First-principles data

With PET-OMat-S (machine-learned potential), we obtain for Y3Si [R-3m] an elastic constant C11 of 27.59 GPa, an elastic constant C12 of 34.97 GPa, an elastic constant C13 of 26.56 GPa, an elastic constant C33 of 88.95 GPa and an elastic constant C44 of 17.39 GPa.